Computed values

2H Cu$_{3}$Al martensite / r²SCAN / bulk modulus B: 152 GPa
C$_{5}$H$_{11}$ClN$_{4}$O [#4] / r2SCAN+rVV10 / N 2p orbital occupancy per atom: 3.1 / centroid of the occupied N 2p PDOS (E$_{VBM}$ = 0): -5.12 eV / Cl 3p orbital occupancy per atom: 5.7 / centroid of the occupied Cl 3p PDOS (E$_{VBM}$ = 0): -0.73 eV
HfCrIn$_{5}$ [#123] / r²SCAN / average QTAIM atomic volume of Hf: 18.2 Å³ / average QTAIM atomic volume of Cr: 14.5 Å³ / average QTAIM atomic volume of In: 24.7 Å³
Nb$_{3}$Rh [#223] / r²SCAN / real permittivity ε′ at 633 nm: -5.1 / imaginary part of the relative permittivity at 633 nm: 36